Calculated properties

Compound, Symmetry, Theory, Imaginary refractive index k of the film at 365 nm, Real part of the film's complex refractive index at 365 nm
Li8Ag4BiSb3, P-43m, "r2SCAN with the gap of HSE06, with independent particles", 2.58, 4.22